Computed values

1. amorphous In-Ga-Zn oxide (In:Ga:Zn = 1:3:2), O atom (neighbours Ga at 1.86 Å (which has 4 O), Ga at 1.92 Å (4 O), In at 2.12 Å (5 O); 2.67 Å from the defect) at an O vacancy holding one H (charge +1; as H on metal; the missing O was bonded to 2 In, 1 Ga and 1 Zn; nearest metals In at 2.0 Å, Zn at 2.1 Å, In at 2.4 Å, Ga at 3.0 Å and Ga at 3.3 Å): HSE06 ΔSCF on r2SCAN geometries (remark: not checked against measurements; a learned potential made the glass; without the cell's charged background, about 0.2 eV higher per unit of positive charge) ΔE_B(O 1s) with respect to the pristine-film O average 0.72 eV
2. the gas-phase dissociation Nb(O)H(OiPr)2 → Nb(O)H(OiPr) + OiPr: B2GP-PLYP-D3(BJ)//ωB97X-D3(BJ) (remark: not checked against measurements) bond dissociation energy at 0 K 5.13 eV
3. HfN in Fm-3m, unsupported 0.45-nm-thick nanosheet with (100) faces, made, 2-monolayer film, J ∥ [011], 300 K: PBEsol on rescaled r2SCAN geometries (remark: not checked against measurements) ballistic conductance per unit width for a Fermi level shift of -0.2 eV 7.28 G₀/nm, ballistic conductance per unit width for a Fermi level shift of -0.1 eV 7.73 G₀/nm, ballistic conductance per unit width for a Fermi level shift of +0.1 eV 7.47 G₀/nm, ballistic conductance per unit width for a Fermi level shift of +0.2 eV 7.65 G₀/nm
4. a-InGaZnO (In:Ga:Zn = 2:2:1), O atom (neighbours Ga at 1.82 Å (which has 4 O), Ga at 2.06 Å (5 O), Zn at 2.06 Å (4 O), In at 2.25 Å (6 O)), defect-free quenched configuration #7, spectral broadening 1 eV, measured ZnO peak used as the energy calibration standard: LAK with a full core hole on r2SCAN geometries (remark: not checked against measurements; a learned potential made the glass) O K-edge XAS peak cross-section (1st of 4 peaks) 1.10 Mb, maximum cross-section σ_max of O K-edge absorption peak 2 of 4 0.73 Mb, O K-edge XAS peak height (absolute cross section, 3rd of 4 peaks) 0.59 Mb, O K-edge NEXAFS peak height (absolute cross section, 4th of 4 peaks) 0.50 Mb